{"formula": "CoCa2O4", "sg": "No. 64", "xc": "r2SCAN+U", "E_form [eV atom⁻¹]": -2.31}